compound, system, functional, remark, harmonic frequency [1/cm], harmonic wavenumber after deuteration (H → D) [1/cm]
"hydroxylated α-cristobalite SiO2(101) (single silanols, 4.9 OH/nm²)", "band of the bend of OH bonded to In and Si (one mode per cell) at the reacting site after the step O-SiMe3* + InMe3 → O-InMe2* + SiMe4 (earlier: SiMe3(NMe2) binds at O-H and loses NMe2 as HNMe2), 1.6 nm² surface cell", r2SCAN+rVV10, such values missed their lab check in r2SCAN+rVV10; the product may have lower forms, 1080, 815